Calculated properties

1. KCdTlCl₆ (No. 149): r2SCAN calculated E_g (direct) 2.850 eV
2. TaPtAl (No. 216): r2SCAN formation energy -0.79 eV atom⁻¹
3. Sr4SnTe5 (I4/mmm), -1.5% uniaxial strain along [001]: r2SCAN min. optical phonon freq. at Γ (imag. as negative) -72.15 cm-1
4. BeZnCd₂SeTe₃ (No. 38): PBEsol formation energy -0.40 eV atom⁻¹
5. Al₄SbAsBi₂ (No. 82): HSE06 formation energy -0.22 eV atom⁻¹
6. Ta₄WNb (No. 123): PET-MAD-S 1.6 (machine-learned potential) cell volume per atom 17.7 Å^3/atom
7. ordered MgS₀.₂Se₀.₈ (No. 71), uniaxial [010] strain of +3.6%, laterally clamped: PET-OMat-S (machine-learned potential) strain energy per atom 8.599 meV per atom, uniaxial normal stress (compression negative) 3.489 GPa
8. antiperovskite Sr₃NBi: PET-OMAD-S (machine-learned potential) cell volume per atom 27.6 Å^3/atom
9. Cd2Hg2Se3Te (P3m1): HSE06 formation energy -0.49 eV atom⁻¹
10. Cr3Si-type Ti₃Pt, (111) in-plane biaxial strain of -2%: LDA density of states within about 0.2 eV of the Fermi energy 1.134 states/eV per atom, strain energy per atom 10.18 meV per atom, mean in-plane stress σ_∥ (positive = tensile) -5.662 GPa
11. ScHfS (No. 129): SevenNet-0 (machine-learned potential) min. optical phonon freq. at Γ (imag. as negative) 58.87 cm-1
12. RuIr (No. 156): SevenNet-l3i5 (machine-learned potential) formation energy 0.01 eV atom⁻¹
13. Ga₃In₂P₄Sb (No. 8): optPBE-vdW formation energy -0.26 eV atom⁻¹
14. Mg₂Zr₃O₈ (No. 12): PBE0 calculated E_g (direct) 6.462 eV
15. MgBe₂As₂ (No. 164): HSE06 calculated E_g (direct) 3.161 eV
16. Ti₅MoCo₄ (No. 123), (110) in-plane biaxial strain of +1.5%: EAM (force field) min. optical phonon freq. at Γ (imag. as negative) 69.26 cm-1
17. ZrTa₃Ge₂ (No. 107): MVS density of states within about 0.2 eV of the Fermi energy 0.300 states/eV per atom
18. P₄Se₃O₄ (No. 38): HSE03 (remark: doubtful: it relaxed to a cell whose proportions differ from the given one's by over 8%) calculated band-gap energy 0.00 eV
19. Ag₃CuCl₄ (No. 121), (100) in-plane biaxial strain of +3.6%: PBEsol strain energy per atom 1.940 meV per atom, mean in-plane stress σ_∥ (positive = tensile) 0.386 GPa
20. SrO2 (Immm), at 10 GPa: WC calculated E_g (direct) 2.398 eV
21. Sr₂LaFeRu₂O₉ (No. 164): r2SCAN cell volume per atom 12.2 Å^3/atom
22. Ti₂C (No. 136): r2SCAN ρ_calc 4.537 g/cm^3, nearest-neighbor distance averaged over all atoms 2.118 Å, lattice parameter along the a axis 5.016 Å, cell parameter along the c axis 3.135 Å, avg. NN distance at the Ti site (3 neighbors) 2.120 Å
23. Zr₂N₂O (No. 12): MS-B86bl (remark: doubtful: it includes the strain energy of another functional's geometry) formation energy -2.01 eV atom⁻¹
24. Mg5S4Te (I-4m2), +2% biaxial strain in the (001) plane, other dimensions held: SG4 (remark: without LO-TO splitting) highest-frequency Γ mode without LO–TO splitting 361 cm-1